DFT (r2SCAN) run on KHf8C2N8 in Pm, no spin finished: E_form = -1.6 eV/atom
hybrid DFT (HSE06) run on BaVO3 in No. 127 finished: E_form = -2.8 eV/atom
DFT (r2SCAN) run on ScHf2N3 in No. 164 finished: E_form = -2.0 eV/atom
r2SCAN+rVV10 run on In2Se2S in No. 156 finished: E_form = -0.7 eV/atom
r2SCAN+rVV10 run on YCd2AsSe2 in No. 164 finished: E_form = -1.1 eV/atom
r2SCAN+U run on Ni3Mn3(AsO4)4 in No. 155 finished: E_form = -1.6 eV/atom
DFT (r2SCAN) run on Pd3Cd in No. 194 finished: E_form = -0.3 eV/atom
DFT (r2SCAN) run on Ba3B2N4 in No. 19 finished: E_form = -1.2 eV/atom
optB86b-vdW run on AgBi in No. 51 finished: E_form = 0.1 eV/atom
r2SCAN+rVV10 run on Li2Sr3CuAs3 in No. 63 finished: E_form = -1.1 eV/atom
r2SCAN+rVV10 run on Sr3P2H4 in No. 12 finished: E_form = -0.8 eV/atom
DFT (PBEsol) run on BaYS2 in R-3m finished: E_form = -2.1 eV/atom
DFT (r2SCAN) run on IrAsS in No. 31 finished: E_form = -0.7 eV/atom
DFT (r2SCAN) run on Cs3BSe3 in R-3c finished: E_form = -1.1 eV/atom
r2SCAN+rVV10 run on Ba7Bi2Te4 in No. 1 finished: E_form = -1.7 eV/atom
DFT (r2SCAN) run on GaTi14Sn4RuO40 in No. 2 finished: E_form = -2.8 eV/atom
DFT (r2SCAN) run on MnTaN2 in Cmcm finished: E_form = -0.9 eV/atom
DFT (r2SCAN) run on LiMnPd14S16 in No. 1 finished: E_form = -0.5 eV/atom
DFT (r2SCAN) run on AgScZr2Te6 in No. 149 finished: E_form = -1.0 eV/atom
DFT (r2SCAN) run on SrY2O4 in Pnma finished: E_form = -3.6 eV/atom
DFT (r2SCAN) run on Th4Mg3Si2 in No. 38 finished: E_form = -0.2 eV/atom
DFT (r2SCAN) run on AcGaN2 in P4/nmm finished: E_form = -0.9 eV/atom
DFT (r2SCAN) run on LiPa3O8 in No. 139 finished: E_form = -3.7 eV/atom
DFT (r2SCAN) run on Ti2GeSi3 in No. 20 finished: E_form = -0.5 eV/atom